Calculated properties

hybrid DFT (HSE06) gives Ni3Zn3Al [R-3m] (remark: without LO-TO splitting) a highest zone-center phonon of 323 cm-1.
hybrid DFT (HSE06) predicts that TaTiW3 [I4mm] has a calculated band gap of 0.00 eV.
DFT-PBEsol predicts that W3Ge2Si4 [C222] has a lowest optical phonon at the zone centre (negative if imaginary) of 127.1 cm⁻¹.
mBEEF predicts that Zn2Y [Fd-3m] has a density of states within about 0.2 eV of the Fermi level of 0.576 states/eV per atom.
evGW0@PBEsol gives Li2YBiTe4 [P2/m] a calculated smallest direct gap of 2.099 eV.
DFT-PBEsol gives Pb4Zn2SeTe5 [P3m1] a volume of 28.9 Å³/atom.
hybrid DFT (HSE06) gives Ag2HgGeTe4 [I-42m] a calculated band gap of 0.23 eV.
SevenNet-0 (machine-learned potential) predicts that Sc2PbTiO6 [R3] has a formation energy of -2.90 eV/atom.